2H-MoSe2:Br (P63/mmc, [Br] = 6.7×10²⁰ cm⁻³, 2.08% of Se sites) (periodically doped bulk layered solid, neutral dopants, cell held at the pristine r2SCAN+rVV10 size and shape, no spin-orbit interaction) was studied in TASK on r²SCAN+rVV10 geometries (remark: not checked against measurements; its carriers are neither clearly free nor bound), where its supercell magnetic moment per dopant atom equals 0.96 μ_B, its magnetic moment of the bromine atom equals 0.03 μ_B and its spin moment on the atoms adjacent to Br equals 0.96 μ_B.

Within HSE06 on r²SCAN geometries, an In atom (bonded to 5 O; to 6 O without the defect; 2.58 Å from the defect) at an O vacancy (charge +2; the missing O was bonded to 2 In and 2 Zn; nearest metals Zn at 2.1 Å, In at 2.2 Å, In at 2.6 Å, Zn at 2.8 Å and Zn at 3.1 Å) in amorphous In-Ga-Zn oxide (In:Ga:Zn = 5:1:6) (remark: such values missed their lab check, which had only other elements; a learned potential made the glass) is found to have a ¹¹⁵In NMR quadrupolar coupling parameter C_Q of 246 MHz.

Within r²SCAN+rVV10, GaN (10-10) slab with every top Ga bonded to one NH2 and every top N to one H, after swapping 2.0 NH2/nm² for F (periodic surface cell, 0.99 nm² in area) is found to have a VBM of the upper half of the slab vs. vacuum of -5.97 eV and an E_LUMO − E_vac for the upper half of the slab of -3.11 eV.

C2H2 adsorbed on O-precovered (7.8 nm⁻²) Si-terminated NiSi2(111) (slab area 1.15 × 10⁻¹⁴ cm² per cell) was studied in rev-vdW-DF2 (remark: the surface itself rearranges; the layer rearranges into a lower form than its reference; an adsorbed state may be short-lived; the layer has a lower arrangement that the search missed; the search may have missed a lower arrangement of the layer; may include a further rebuilding of the surface), where its shortest interfacial C–Si bond, adsorbate C to surface Si equals 1.87 Å, its shortest interfacial C–Ni bond, adsorbate C to surface Ni equals 2.16 Å, its C-H bond length of the adsorbed species equals 1.10 Å and its length of the C–C bond in the adsorbed state equals 1.40 Å.

Within ωB97M-V/C-PCM//B3LYP-D4, the aqueous cleavage of the Si-O bond of Si(OH)2-O in the ring Si(OH)2O(Si(OH)2O) (a cluster model of strained SiO2) by H3PO4 (3 added explicit waters, c(etchant) = 1 mol/L, along the associative path) (remark: this method missed its lab check) is found to have a Δ‡G at 25 °C (greatest increase from the reactants or any preceding local minimum) of 26.2 kJ mol⁻¹ and a log10 of the reaction rate per bond in 1/s from the Eyring equation at 25 °C with 1 M etchant of 8.2.

Within r²SCAN, vacancy-assisted K migration in Ti5Si3 in P63/mcm (occupying the Ti lattice site, associated with a missing Ti atom) is found to have a K magnetic moment at the saddle point of 0 μ_B, a relaxation volume at the saddle point of 15.9 Å³, a shortest K–Ti separation in the transition-state geometry of 2.64 Å and a shortest K–Si separation in the transition-state geometry of 2.74 Å.

A Si atom (bonded to 3 H, and to 2 Ti of the surface) of intact adsorbed SiH3 on clean TiN(100) (adsorbed at an areal density of 0.86/nm²) was studied in r²SCAN on r²SCAN+rVV10 geometries, where its Si Bader charge (ground state) equals 1.48 e, its final-state partial charge on Si from Bader analysis, including the charge of the core hole equals 0.89 e and its increase in the adsorbate's Bader electron population with the core hole (an overestimate of the charge transfer) equals 0.62.

Within CCSD(T)//ωB97X-D3(BJ), the gas-phase protolysis SiCl(CH3)3 + HBr → SiBr(CH3)3 + HCl (remark: the same calculation in ωB97M-V missed its lab check on activation energies; its basis overbinds saddles with such heavy atoms, so the barrier is probably too low) is found to have an enthalpy of activation at 298 K (singlet pathway, from separated reactants) of 152.3 kJ mol⁻¹.